DFT results

crystal & theory & remark & adatom–Pt bond length (shortest) at the lowest-barrier diffusion transition state [angstrom] & vertical distance above the clean surface's outermost atom at the saddle of the minimum-barrier hop [angstrom] & Bader partial charge at the lowest-barrier hop's transition state [e] & absolute Hirshfeld spin moment of the adatom at the saddle point of the easiest hop [Bohr magnetons] \\
\hline
a single Cu adatom on Pt(111) under 3% of biaxial compression & r2SCAN+rVV10 & the program warned about an electronic state & 2.41 & 1.90 & 0.42 & 0.00 \\